Simulation summary

Compound	Space group	System	Theory	Remark	Result	experimental value
CdZnSe<sub>2</sub>	Pna2<sub>1</sub>, No. 33	-	HSE06	-	density 5.381 g/cc; ⟨d<sub>NN</sub>⟩ 2.514 Å; lattice parameter a 7.225 Å; b-axis length 8.384 Å; lattice constant c 6.841 Å; avg. NN distance at the Se site (4 neighbors) 2.565 Å	-
C<sub>10</sub>H<sub>16</sub>N<sub>2</sub>Se<sub>2</sub>	P-1, No. 2	P = 1 GPa	HSE06+D3	-	density 1.828 g/cc; ⟨d<sub>NN</sub>⟩ 1.154 Å; mean first-shell distance at the Se site 1.899 Å	-
BeMg<sub>3</sub>S<sub>2</sub>Te<sub>2</sub>	R3m, No. 160	-	PBEsol	-	density 3.340 g/cc; ⟨d<sub>NN</sub>⟩ 2.401 Å; lattice parameter a 4.117 Å; lattice constant c 40.78 Å; avg. NN distance at the Mg site (4 neighbors) 2.581 Å	-
UCu<sub>2</sub>Si<sub>2</sub>	P4/nmm, No. 129	-	PBEsol	-	density 9.207 g/cc; ⟨d<sub>NN</sub>⟩ 2.456 Å; lattice parameter a 3.992 Å; lattice constant c 9.538 Å; mean first-shell distance at the Cu site 2.345 Å	-
Sr<sub>2</sub>CuSb	Fm-3m, No. 225	-	r²SCAN	-	density 4.959 g/cc; ⟨d<sub>NN</sub>⟩ 3.397 Å; lattice parameter a 7.846 Å; avg. NN distance at the Cu site (8 neighbors) 3.397 Å	-
BiScO<sub>3</sub>	R3m, No. 160	-	r²SCAN	-	density 6.812 g/cc; ⟨d<sub>NN</sub>⟩ 2.139 Å; lattice parameter a 3.612 Å; lattice constant c 19.54 Å; avg. NN distance at the Bi site (6 neighbors) 2.391 Å	-
YNi<sub>7</sub>Al<sub>4</sub>	Pm, No. 6	-	r²SCAN	-	density 6.443 g/cc; ⟨d<sub>NN</sub>⟩ 2.407 Å; lattice parameter a 4.916 Å; b-axis length 3.840 Å; lattice constant c 8.410 Å; lattice parameter β (conventional cell) 99.41 deg	-
TiPtTe<sub>4</sub>	P2/m, No. 10	-	r2SCAN+D3(BJ)	-	density 7.767 g/cc; ⟨d<sub>NN</sub>⟩ 2.719 Å; lattice parameter a 6.049 Å; b-axis length 3.941 Å; lattice constant c 6.755 Å; lattice parameter β (conventional cell) 90.46 deg	-
NiCuO<sub>6</sub>	R-3, No. 148	-	r²SCAN	-	density 5.174 g/cc; ⟨d<sub>NN</sub>⟩ 1.831 Å; lattice parameter a 4.557 Å; lattice constant c 11.68 Å; avg. NN distance at the O site (2 neighbors) 1.850 Å	-
UCu<sub>2</sub>Ge<sub>2</sub>	P4/nmm, No. 129	-	PBEsol	-	density 10.42 g/cc; ⟨d<sub>NN</sub>⟩ 2.505 Å; lattice parameter a 4.092 Å; lattice constant c 9.716 Å; mean first-shell distance at the Ge site 2.400 Å	-
K<sub>2</sub>TeI<sub>2</sub>Br<sub>2</sub>	Pmmn, No. 59	-	HSE06	-	density 3.488 g/cc; ⟨d<sub>NN</sub>⟩ 3.023 Å; lattice parameter a 8.142 Å; b-axis length 8.948 Å; lattice constant c 8.096 Å	-
SmS<sub>2</sub>	P2<sub>1</sub>/c, No. 14	-	PBEsol	-	density 5.861 g/cc; ⟨d<sub>NN</sub>⟩ 2.559 Å; lattice parameter a 7.997 Å; b-axis length 3.923 Å; lattice constant c 7.748 Å; lattice parameter β (conventional cell) 90.16 deg	SmS2 (cubic): density 5.66 g/cm³
Cs<sub>2</sub>PdHg<sub>2</sub>Cl<sub>8</sub>	C2/m, No. 12	-	r2SCAN+rVV10	-	density 4.686 g/cc; ⟨d<sub>NN</sub>⟩ 2.502 Å; lattice parameter a 11.91 Å; b-axis length 6.831 Å; lattice constant c 9.917 Å; lattice parameter β (conventional cell) 111.8 deg	-
CuS	C2/m, No. 12	-	r²SCAN	-	density 5.099 g/cc; ⟨d<sub>NN</sub>⟩ 2.251 Å; lattice parameter a 6.567 Å; b-axis length 3.385 Å; lattice constant c 6.096 Å; avg. NN distance at the S site (3 neighbors) 2.264 Å	CuS (P63/mmc): density 4.6 g/cm³ (288 to 298 K)
IrCuCdGa	I-4m2, No. 119	-	r²SCAN	doubtful	density 12.16 g/cc	-
Cs<sub>4</sub>NiPtSe<sub>4</sub>	Cm, No. 8	-	PBEsol	-	density 5.799 g/cc; ⟨d<sub>NN</sub>⟩ 2.869 Å; lattice parameter a 12.93 Å; b-axis length 3.738 Å; lattice constant c 13.05 Å; lattice parameter β (conventional cell) 90.59 deg	-
SrNi<sub>2</sub>SiGe	I4mm, No. 107	-	PBEsol	-	density 6.072 g/cc; ⟨d<sub>NN</sub>⟩ 2.483 Å; lattice parameter a 4.077 Å; lattice constant c 10.06 Å; avg. NN distance at the Ni site (4 neighbors) 2.324 Å	-
As2TeO6	Cmce	-	PBEsol	-	density 4.984 g/cc; ⟨d<sub>NN</sub>⟩ 1.868 Å; lattice parameter a 5.338 Å; b-axis length 18.58 Å; lattice constant c 5.017 Å; avg. NN distance at the As site (5 neighbors) 2.277 Å	-
WSSe	P-6m2, No. 187	P-6m2 atomic arrangement with 7% mixed pairs	r2SCAN+D3(BJ)	-	density 8.498 g/cc; ⟨d<sub>NN</sub>⟩ 2.459 Å; lattice parameter a 3.232 Å; lattice constant c 25.48 Å	-
Pb2ZnS3	Amm2	-	r²SCAN	-	density 6.522 g/cc; ⟨d<sub>NN</sub>⟩ 2.558 Å; lattice parameter a 12.01 Å; b-axis length 3.841 Å; lattice constant c 12.71 Å; mean first-shell distance at the Zn site 2.289 Å	-
Ti2Co3Ni2Al3	P4mm	-	r²SCAN	-	density 6.335 g/cc; ⟨d<sub>NN</sub>⟩ 2.510 Å; lattice parameter a 2.924 Å; lattice constant c 14.43 Å; avg. NN distance at the Co site (14 neighbors) 2.692 Å	-
Pd3TeSSe4	P3m1	-	r2SCAN+D3(BJ)	-	density 7.340 g/cc; ⟨d<sub>NN</sub>⟩ 2.527 Å; lattice parameter a 3.773 Å; lattice constant c 14.58 Å; avg. NN distance at the Pd site (6 neighbors) 2.535 Å	-
Pd<sub>3</sub>Hg<sub>4</sub>	Immm, No. 71	-	PBEsol	-	density 14.99 g/cc; ⟨d<sub>NN</sub>⟩ 2.834 Å; lattice parameter a 3.038 Å; b-axis length 3.669 Å; lattice constant c 22.30 Å; avg. NN distance at the Hg site (12 neighbors) 2.963 Å	-
Ti<sub>2</sub>NiAl<sub>3</sub>	Cmmm, No. 65	-	r²SCAN	-	density 4.446 g/cc; ⟨d<sub>NN</sub>⟩ 2.685 Å; lattice parameter a 3.791 Å; b-axis length 11.84 Å; lattice constant c 3.919 Å; avg. NN distance at the Ni site (12 neighbors) 2.714 Å	-